DFT results

When Mo4ZnAlC2 [P-6m2] is calculated with PET-MAD-S 1.6 (machine-learned potential), the formation enthalpy is -0.08 eV atom⁻¹.
Experimentally, VS (P63/mmc) has a formation enthalpy of -188 kJ/mol (B8, 298 K). We ran PBEsol on NiAs-type VS [P63/mmc] and found that its formation enthalpy is -1.06 eV atom⁻¹.
We ran LDA on Cr4Zn [I4/m] (remark: doubtful: it includes the strain energy of another functional's geometry) and found that its formation enthalpy is 0.16 eV atom⁻¹.
We ran PBEsol on Pb3Hg3Se5Te [P3m1] and found that its formation enthalpy is -0.21 eV atom⁻¹.
We ran r2SCAN+SOC on Ta3Nb2W [Cmmm] and found that its formation enthalpy is -0.02 eV atom⁻¹.
We ran PBEsol on Mg3Zn3S2Se4 [Cm] and found that its formation enthalpy is -0.98 eV atom⁻¹.
We ran PET-OMAD-S (machine-learned potential) on Sc4Nb4Sn3Ge [I4mm] and found that its formation enthalpy is -0.53 eV atom⁻¹.
When SrRhZn [P-6m2] is calculated with PET-OMat-S (machine-learned potential), the formation enthalpy is -0.33 eV atom⁻¹.
When ZrSn2S6 [C2/m] is calculated with LDA, the formation enthalpy is -0.87 eV atom⁻¹.
When RbCsZnO2 [I4mm] is calculated with r2SCAN+D3(BJ), the formation enthalpy is -1.42 eV atom⁻¹.
We ran MACE-MPA-0 (machine-learned potential) on CaNi2Cd [R-3m] and found that its formation enthalpy is -0.06 eV atom⁻¹.
When Mg3Zn2Te5 [I-4m2] is calculated with LDA (remark: doubtful: it includes the strain energy of another functional's geometry), the formation enthalpy is -0.63 eV atom⁻¹.
We ran r2SCAN+rVV10 on BaCaSn3O8 [Cm] and found that its formation enthalpy is -2.35 eV atom⁻¹.
We ran PBEsol on Be2Si2N3Sb [C2] and found that its formation enthalpy is -0.62 eV atom⁻¹.
We ran r2SCAN+rVV10 on Ge4I3Br5 [Cm] and found that its formation enthalpy is -0.69 eV atom⁻¹.
We ran HSE06 on Ti2Mo [Fmmm] (remark: doubtful: it includes the strain energy of another functional's geometry) and found that its formation enthalpy is 0.03 eV atom⁻¹.
When Sc4SnN2Se [P-6m2] is calculated with LDA, the formation enthalpy is -1.78 eV atom⁻¹.
When W3Mo3Al2 [R32] is calculated with r2SCAN, the formation enthalpy is -0.17 eV atom⁻¹.
We ran PBEsol on Li2Mg2SbAs [P4mm] and found that its formation enthalpy is -0.54 eV atom⁻¹.
We ran PET-OMAD-S (machine-learned potential) on CaMgSbH [P4/nmm] and found that its formation enthalpy is -0.67 eV atom⁻¹.
We ran SCAN+rVV10 on Be4TeO3 [P-43m] and found that its formation enthalpy is -1.63 eV atom⁻¹.
We ran PET-OMat-S (machine-learned potential) on Lu2IrNi3 [R-3m] and found that its formation enthalpy is -0.64 eV atom⁻¹.
We ran r2SCAN+SOC on W3NbC4 [Amm2] and found that its formation enthalpy is -0.21 eV atom⁻¹.
We ran r2SCAN on InGaSbAs [Pm] and found that its formation enthalpy is -0.28 eV atom⁻¹.